Calculated properties

formula; space group; case; method; remark; off-center displacement of Y [Å]
diamond-cubic Ge; Fd-3m; Y on Ge's site, charge -1, Y relaxed off the site; r2SCAN; -; 0.97
beta-silicon nitride; -; Y on the Si site (Y_{Si}), charge -1; r2SCAN; -; 0.18
zincblende GeSi; -; Y on the Si site (Y_{Si}), ordered model, charge +1, Y relaxed off the site; r2SCAN; rough, as its electronic state depends on the k-points; 0.85